Calculated properties

DFT (r2SCAN) predicts that an H atom (neighbours Ga at 1.60 Å (which has 3 O), In at 2.23 Å (4 O); nearest O at 2.79 and 2.89 Å) at an O vacancy holding one H (charge -1; as H on metal; the missing O was bonded to 2 In and 1 Ga; nearest metals Ga at 1.8 Å, In at 2.2 Å, Zn at 2.7 Å, Ga at 3.0 Å and In at 3.2 Å) in amorphous InGaZnO4 of low density (4.75 g/cm³) (remark: such values missed their lab check, which had only other elements; a learned potential made the glass; it may ionize in a larger cell; metals trap two of the electrons, and in HSE06 such forms are almost never as stable as charge +1) has a quadrupole coupling C_Q of ²H of 0.076 MHz and a field-gradient asymmetry η of 0.10.